DFT results

| compound | method | remark | result |
|---|---|---|---|
| Pd(111) on MgF2(110) (rutile structure) | r²SCAN+rVV10 | this method failed a lab check: a work of adhesion's change between two substrates | work of separation 0.600 J/m2; adhesion work (no more than twice the surface energy of the metal) 0.596 J/m2; contact angle θ 133 deg |
| CdCN₂(011̄2) covered by SrO(100), coincidence cell 2 | r²SCAN+rVV10 | - | work of separation 0.861 J/m2; shortest nearest-neighbour distance across the interface 2.30 Å; interface dipole Δ -1.43 eV |
| KCl(110) covered by NbTe₂(201̄) | r²SCAN+rVV10 | this method failed a lab check: work of separation | work of separation 0.214 J/m2 |
| HfSiO₄(100) covered by HfTe₂(0001) | r²SCAN+rVV10 | this method failed a lab check: work of separation | work of separation 0.317 J/m2 |